Simulation summary

PBEsol on HSE06 geometries gives Cl at the As position in gallium(III) arsenide (charge +1, spin 1/2, about C3v symmetry, nucleus: As with 4 Ga at 2.45 to 2.46 Å, 8.39 Å from the atom with the most spin, mean of 6 alike) (remark: this charge is never the stable one; the isotropic part lacks core polarization; in a test radical the isotropic part was over 25% off the all-electron value) a ⁷⁵As isotropic hyperfine coupling constant a_iso of 17.0 MHz and a ⁷⁵As anisotropic hyperfine constant b (A∥ = a + 2b) of 0.39 MHz.